Calculated properties

DFT (PBEsol) run on AuGaSe2 [#84] finished: cell volume per atom = 29 Å³ per atom
r²SCAN+rVV10 run on shcherbinaite (V2O5), +3% biaxial strain parallel to (100), zero out-of-plane strain finished: strain energy = 11.95 meV per atom, mean in-plane stress σ_∥ (positive = tensile) = 4.760 GPa
DFT (PBEsol) run on TaRuFe4 [#216] finished: lowest zone-center optical phonon frequency (negative if imaginary) = 141.1 1/cm
r2SCAN meta-GGA run on AlB3Sb4 [Cm] finished: average distance between Sb and its 4 nearest neighbours = 2.386 Å